First-principles data

We ran HSE on RbBe<sub>2</sub>AlF<sub>8</sub> (P-3) and found that its calculated E<sub>g</sub> (direct) is 9.68 eV.